First-principles data

monoclinic HfO₂ (P2₁/c, monoclinic), F–Si defect pair (Fᵢ–Si_Hf) / HSE (remark: Si_Hf–F_i can rearrange into a lower defect) / metastable transition level ε(-/2-) measured from the VBM: 5.41 eV / metastable transition level ε(-/2-) measured down from the CBM: 0.28 eV